Calculated properties

rock-salt RbCl (Fm-3m) was studied in GGA-PBEsol, where its bulk modulus equals 17 GPa. Experimentally, it has a bulk modulus of 15.6 GPa (NaCl structure, 298 K, adiabatic).

Within r2SCAN meta-GGA, Y2Ni4AlSi3 (P-4m2) (+1.6% biaxial strain in the (001) plane) is found to have a calculated band gap of 0.00 eV.

K2NiCoH6 (P-3m1) was studied in MACE-MPA-0 (machine-learned potential), where its shear modulus (Hill average) equals 15.50 GPa, its Young's modulus (Hill average) equals 39.85 GPa, its elastic constant C11 equals 49.26 GPa, its elastic constant C12 equals 16.88 GPa, its elastic constant C13 equals 2.15 GPa and its elastic constant C33 equals 162.4 GPa.

Within r2SCAN meta-GGA, Ti4Pd4AgAu3 (Imm2, orthorhombic) is found to have a density of states within about 0.4 eV of the Fermi level of 0.443 states/eV per atom.

Within r2SCAN meta-GGA, Y2Cu3Al (R-3m, rhombohedral) is found to have an energy of formation of -0.31 eV per atom.

Within GGA-PBEsol, Mg2NiAg (Fm-3m, cubic) is found to have a lowest optical phonon at the zone centre (negative if imaginary) of 105.0 cm⁻¹.

Within r2SCAN meta-GGA, Ti5CrN6 (C2/m, monoclinic) (remark: not the ground state) is found to have a net moment of 0.21 μB per atom.

Ti3CrC4 (R-3m) was studied in SCAN+rVV10, where its calculated band gap equals 0.00 eV.

Within DFT-LDA, Sn2Sb3O10 (C2/m) is found to have a density of states within about 0.4 eV of the Fermi level of 0.193 states/eV per atom.

Within GGA-PBEsol, TaGe2 (Pnma) (+1.5% uniaxial strain along [100]) is found to have a calculated band gap of 0.00 eV. Measurements on unstrained TaGe2 (C40, P6222) find a band gap of 0 eV (a metal, no gap).

Within GGA-PBEsol, Co3GaAl2 (I4/mmm, tetragonal) (67% unlike-species pairs, I4/mmm ordering) is found to have a reflectance at 589 nm of 47.89 %, a refractive index at 589 nm of 2.662, an extinction coefficient at 589 nm of 2.650, a refractive index at 193 nm of 2.630 and an extinction coefficient at 193 nm of 2.403.

carbon disulphide (CS2) (P4_2/mnm, tetragonal) (P = 2 GPa) was studied in DFT-LDA, where its calculated smallest direct gap equals 2.169 eV.

NbWGe (P4/nmm, tetragonal) was studied in mBEEF, where its energy of formation equals -0.18 eV per atom.

Ti3Bi2Sb (Cmcm) (on the lattice of Hf3Bi2Sb) was studied in HSE12s, where its calculated band gap equals 0.00 eV.

Pb4Hf3O10 (I4/mmm, tetragonal) (constrained to the Ba4Hf3O10 lattice) was studied in mTASK, where its hole mass (harmonic mean over directions) equals 0.835 m_e.

AlB2N3 (P-3m1, trigonal) was studied in rev-vdW-DF2, where its energy of formation equals -0.59 eV per atom.

CsRbOsO4 (I-4, tetragonal) was studied in HSE06 hybrid DFT, where its calculated band gap equals 2.53 eV.

Ti2HfS4Se2 (Cm) (at 2 GPa) was studied in r²SCAN+D3(BJ), where its lattice constant a equals 18.16 Å, its lattice constant b equals 3.498 Å, its lattice constant c equals 5.692 Å, its density equals 5.146 g/cm³, its mean distance to the nearest neighbour equals 2.453 Å and its shortest distance from Hf to its first shell of neighbours equals 2.495 Å.

C2Cl4N3P (Cmcm, orthorhombic) (P = 0.5 GPa) was studied in rVV10, where its volume equals 18.4 Å³ per atom.

FeRh4ZnCd2 (P4/mmm, tetragonal) was studied in MACE-MPA-0 (machine-learned potential) (remark: not the ground state; without LO-TO splitting), where its top optical phonon equals 212 cm⁻¹.

Within PET-OMat-S (machine-learned potential), Ag2TiS3 (Cmc21) (remark: without LO-TO splitting) is found to have a top optical phonon of 423 cm⁻¹.

Within MACE-MPA-0 (machine-learned potential), HfPd2In (P4/mmm, tetragonal) ((001) in-plane biaxial strain of +0.8%) (remark: without LO-TO splitting) is found to have a top optical phonon of 148 cm⁻¹.

YScTi4Co2 (Pm, monoclinic) (P = 2.5 GPa) was studied in DFT-LDA (remark: doubtful: the average over energy may be far from the value at the Fermi level itself, and can even change the other way), where its density of states within about 0.2 eV of the Fermi level equals 1.282 states/eV per atom.

Within MS1, MgIr2Ge2 (Pmmn) is found to have a density of states within about 0.2 eV of the Fermi level of 0.312 states/eV per atom.

Within MEAM (force field), Fe7Al2 (P-3m1, trigonal) (remark: without LO-TO splitting) is found to have a top optical phonon of 348 cm⁻¹.

Within GGA-PBEsol, Zn4P6N12S (I-43m) (-3% uniaxial strain along [111]) is found to have a calculated band gap of 4.25 eV.

Within DFT-LDA, Pd6AuCu (P4/mmm, tetragonal) (uniaxial ε_[001] = +2.4%, ε_⊥ = 0) is found to have a density of states within about 0.2 eV of the Fermi level of 1.092 states/eV per atom.

Nb3TaTi4 (P4/mmm, tetragonal) was studied in DFT-LDA (remark: doubtful: it includes the strain energy of another functional's geometry), where its energy of formation equals 0.09 eV per atom.

Ac2SiBr2 (P-3m1, trigonal) was studied in rev-vdW-DF2, where its lattice constant a equals 4.598 Å, its lattice constant c equals 9.807 Å, its density equals 5.937 g/cm³ and its mean distance to the nearest neighbour equals 3.181 Å.

Within r2SCAN meta-GGA, MgLu2S3 (P-3m1, trigonal) is found to have a bulk modulus of 94 GPa.

MgHgZnS3 (P3m1, trigonal) was studied in GGA-PBEsol, where its lowest optical phonon at the zone centre (negative if imaginary) equals 19.33 cm⁻¹.

Within PBEsol+DMFT, pyrochlore Lu2V2O7 (Fd-3m) (at 6 GPa) is found to have a largest lasting moment of a d shell in the paramagnet of 0.982 μB and a largest instantaneous moment of a d shell of 1.523 μB.